N interstitial at the coincidence-site interface between Si-terminated NiSi₂(111) and Ta-terminated WC-type TaN(0001), area per solute 0.88 nm², supercell with 7:12 surface cells, rotation angle 10.9°, in-plane strains in TaN of -1% and -1% by DFT (PBEsol) (remark: the same calculation in r2SCAN missed its lab check; an idealized interface, with no sites tried inside the TaN; the conductor would break within itself first) -> ΔW_sep per solute atom (Rice-Wang), solute on the TaN fracture surface, negative for embrittlement -1.82 eV
wurtzite-structured AlN(0001) thin film with rhenium (0001) top and bottom electrodes shorted together, 8 cation planes thick, hcp Re strained to fit the film, abrupt single-domain model by PBEsol on r²SCAN+rVV10 geometries (remark: the same calculation in HSE06 missed its lab check) -> electron Schottky barrier height with polarization pointing away from the interface 2.11 eV, electron SBH at the interface on the head side of the polarization vector 2.38 eV, hole Schottky barrier height with polarization pointing away from the interface 2.12 eV, hole barrier Φ_h at the interface with positive bound polarization charge 1.86 eV
zirconium diphosphide (ZrP₂) (Pnma, no. 62), r2SCAN-relaxed structure, b < a < c by HSE06 + Boltzmann transport with a constant mean free path (remark: not checked against measurements) -> transverse Lorentz-force magnetoresistance Δρ/ρ (mean over three axes, B × MFP = 100 T nm) 2.1 %, transverse Lorentz-force magnetoresistance Δρ/ρ (mean over three axes, B × MFP = 1000 T nm) 82 %, orbital Δρ/ρ (B ∥ I, three-axis average, Bℓ = 100 T nm) 0.86 %, orbital Δρ/ρ (B ∥ I, three-axis average, Bℓ = 1000 T nm) 22 %
β-ZrF₄(100) with one extra ZrF₄ unit, ligand transfer F* + Hhfac → hfac* + HF, which hands hfac to the added Zr atom (originally bonded to 6 F), surface unit cell of 1.54 nm² by RPBE//r²SCAN+rVV10 (remark: not checked against measurements) -> reactant adsorption energy before reaction (negative means binding) 0.04 eV, E_rxn, isolated reactants to isolated products 0.24 eV, ΔE_rxn (separated reactants → adsorbed products, before desorption) 1.06 eV
isolated system of one neutral titanium atom and one neutral vanadium atom, lowest-energy electronic solution found, vs. two non-interacting atoms by scalar-relativistic PBE0 (remark: not checked against measurements) -> energy relative to the separated atoms at R = 1.8 Å -1.045 eV
vapor-phase WCl(OH) splitting into neutral WCl and OH fragments by PBE0-D3(BJ)//ωB97X-D3(BJ) (remark: not checked against measurements; a ground state's spin is unsure) -> bond dissociation energy at 0 K 4.73 eV
free-standing (100) film of 4 cation layers cut from body-centred tetragonal (P42/mnm) AlN, indices in the a, b, c = 5.3, 5.3, 3.1 Å setting, adsorbate-free by one-shot HSE06 on r²SCAN+rVV10 orbitals and geometries (remark: not checked against measurements) -> specific surface energy (mean of both faces) 1.66 J/m², energy above the bulk wurtzite phase (P63mc) 489.9 meV per cation, energy of the crystal that it was cut from relative to the bulk wurtzite (P63mc) phase 66.6 meV per cation
one Sr atom on a free-standing trigonal-prismatic (1H) TaS₂ monolayer missing one S atom from its upper face by RPBE on rev-vdW-DF2 geometries (remark: the same calculation in r2SCAN+rVV10 missed its lab check) -> energy at the top of the pass-through barrier, relative to the atom far from the sheet 1.96 eV, energy difference between the penetration transition state and an adatom on the pristine sheet, positive if the transition state is higher 6.08 eV
cyclo[C(CH3)(SiI2)CHCHCHCH] adsorbed on Sc/Si-terminated ScSi(010) (axes c < a < b) by rev-vdW-DF2 (remark: a pose with a barely broken bond is lower; some starts fell apart, so it may be short-lived) -> shortest I–Sc bond length between adsorbate and surface 2.93 Å, shortest C–Sc bond length between adsorbate and surface 2.78 Å, r_max(C–C), adsorbate-internal bonds 1.54 Å, C–Si bond length in the adsorbate 2.03 Å, maximum Si–I bond distance in the adsorbate 2.78 Å
surface decomposition of AlBr₂Cl* to AlBr₂* + Cl* on the Al termination of Al₃Ti(110) by harmonic transition-state theory on r²SCAN+rVV10//rev-vdW-DF2 (remark: the same calculation in rev-vdW-DF2 missed its lab check on barriers) -> log10(k_1/s⁻¹), forward step, T = 200 °C 10.4, log10(k_1/s⁻¹), forward step, T = 300 °C 10.8, log10(k_1/s⁻¹), forward step, T = 400 °C 11.1, log10 of the reverse rate coefficient in s⁻¹ per surface site at 300 °C, for unit coverages of the reacting species 11.7, log10 of the reaction probability per incident gas molecule at 300 °C 0.0
trimolybdenum silicide (Mo₃Si) (Pm3̄n, no. 223), point defect Mo_Si by PBEsol + dilute-defect thermodynamics with r²SCAN vibrations (remark: not checked against measurements) -> lg c_d at thermal equilibrium, 400 °C, stoichiometric material, c_d per lattice site -11.9, log₁₀ of the thermal-equilibrium defect concentration per lattice site at 400 °C for an 0.2 at.% Mo excess -2.7, log₁₀ of the thermal-equilibrium defect concentration per lattice site at 400 °C for an 0.2 at.% Si excess -21.1
gas-phase dissociative electron attachment e⁻ + PH2Et → PHEt + H⁻ by r²SCAN-D4//ωB97X-D3(BJ) (remark: not checked against measurements) -> thermodynamic threshold (T = 0 K) 2.63 eV
monoclinic zirconia, point defect Zrᵢ, charge +3, spin 1/2, about C1 symmetry, nucleus: Zr with 7 O at 2.01 to 2.36 Å and 1 Zr at 2.57 Å, 2.57 Å from the atom with the most spin by PBEsol on HSE06 geometries -> net unpaired spin inside the atomic Voronoi polyhedron 0.299 electrons
Mo(110) clean surface, reaction NH2* → NH* + H* (ligand's decomposition on a metal; following NH3 → NH2* + H), surface cell area 1.12 nm² by rev-vdW-DF2//r²SCAN+rVV10 -> barrier height 0.52 eV, reverse reaction barrier 1.39 eV
germanium-I, point defect Pt_Ge, charge q = 0, n_def = 1×10²⁰ cm⁻³ by r²SCAN + T-matrix and Boltzmann transport (remark: this method missed its lab check; rough, as its electronic state depends on the k-points) -> lattice thermal conductivity κ_L at 200 K 20.0 W/m-K, lattice thermal conductivity κ_L at 400 K 14.5 W/m-K, lattice thermal conductivity κ_L at 600 K 11.4 W/m-K
one Hf atom on free-standing pristine monolayer GaS by rev-vdW-DF2 on r²SCAN+rVV10 geometries (remark: the same calculation in r2SCAN+rVV10 missed its lab check; may not be converged; a lower state that displaces an atom of the sheet isn't counted) -> E_ads at the most favorable site, referenced to the isolated atom, positive for binding 3.03 eV